Simulation summary

compound, system, functional, remark, "lowest-energy removal cost among the sites examined, any ligands taken off the surface [eV]"
"Ge(110), with one H on each top Ge atom, after adsorbing 1.5 HCl per nm²", "removal of one surface atom as GeCl2(g), 1.36 nm² cell", HSE06//r2SCAN+rVV10, "not checked against measurements; a rebuilt layer, which a real surface needn't reach; an upper bound", 3.15
"initially bare diamond(100), with symmetric dimers (2×1), after adsorbing 15.8 HF per nm²", "removal of one surface atom as CF4(g), 1.01 nm² supercell", HSE06//r2SCAN+rVV10, not checked against measurements; an upper bound; r2SCAN+rVV10's magnetism here may be an artefact, 4.94
"Cl-covered Au(100) at a coverage of 8.9 Cl atoms/nm², starting from the clean surface", "removal of one surface atom as AuCl(g), 1.34 nm² supercell", rev-vdW-DF2//r2SCAN+rVV10, "not checked against measurements; a rebuilt layer, which a real surface needn't reach; an upper bound", 2.27
ZrN(100) + 14.3 Cl/nm² (adsorbed on the bare surface), "removal of one surface atom as ZrCl3(g), 0.84 nm² supercell", rev-vdW-DF2//r2SCAN+rVV10, "not checked against measurements; a rebuilt layer, which a real surface needn't reach; an upper bound; its electronic state is in doubt; the slab may be too thin; this coverage is unstable against its neighbours, or a lower structure was missed", 2.76
"initially bare Si(111), with adatoms and rest atoms (2×2), after adsorbing 15.6 F per nm²", "removal of one surface atom as SiF2(g), 1.53 nm² cell", HSE06//r2SCAN+rVV10, "not checked against measurements; a rebuilt layer, which a real surface needn't reach; an upper bound", 1.76
"I-covered Nb(110) at a coverage of 3.3 I atoms/nm², starting from the clean surface", "removal of one surface atom as Nb(g), 0.92 nm² supercell", RPBE//r2SCAN+rVV10, not checked against measurements; an upper bound, 7.34
"O-covered Ir(111) at a coverage of 23.6 O atoms/nm², starting from the clean surface", "removal of one surface atom as IrO2(g), 0.76 nm² supercell", rev-vdW-DF2//r2SCAN+rVV10, "not checked against measurements; a rebuilt layer, which a real surface needn't reach; an upper bound; r2SCAN+rVV10's magnetism here may be an artefact", 4.59
"initially bare 4H-SiC(11-20), after adsorbing 7.5 H per nm²", "removal of one surface atom as CH4(g), 1.07 nm² cell", rev-vdW-DF2//r2SCAN+rVV10, not checked against measurements; an upper bound, 4.36